Computed values

Task: estimate the HSE06+D3(BJ) result for Cd incorporated on the In sublattice in Bi2Te3-type indium(III) telluride (1 in 14).
Answer: substitutional energy 0.38 eV

Task: estimate the HISS result for a neutral Se vacancy (site 5 of 5) in Sn₄GeSe₁₀ [P3̄m1] (45-atom cell).
Answer: computed maximum gap around the Fermi energy 0.540 eV and computed energy gap between occupied and unoccupied states 0.540 eV